Computed values

At the r2SCAN on HSE06 geometries level, S on O's site next to Ta on Hf's site in monoclinic HfO2 in P21/c (charge 0, spin 1/2, on the O site with 3 Hf at a mean 2.08 Å, about C1 symmetry, nucleus: Ta with 6 O at 2.08 to 2.21 Å and 1 S at 2.32 Å, part of the defect and with the most spin) shows a Voronoi atomic spin population ρ of 0.628 electrons.
According to PBEsol on HSE06 geometries, Se on N's site in wurtzite AlN in P63mc (charge 0, spin 1/2, about Cs symmetry, nucleus: Se with 4 Al at 2.28 to 2.36 Å, part of the defect, 2.36 Å from the atom with the most spin) has a Voronoi atomic spin population ρ of 0.001 electrons.
At the DD-PBE0 on HSE06 geometries level, Si on C's site next to Si on C's site in 4H-SiC in P63mc (4H polytype, charge +1, spin 1/2, on the hexagonal site of C and the hexagonal site of C, about Cs symmetry, nucleus: Si with 4 C at 1.86 to 1.89 Å, 3.75 Å from the atom with the most spin, mean of 2 alike) shows a Voronoi atomic spin population ρ of 0.004 electrons.
According to r2SCAN on HSE06 geometries, the S(O) defect in cubic MgO in #225 (charge +3, spin 1/2, about C1 symmetry, nucleus: O with 6 Mg at 2.08 to 2.17 Å, 3.35 Å from the atom with the most spin) (remark: this charge is never the stable one) has a Voronoi atomic spin population ρ of 0.020 electrons.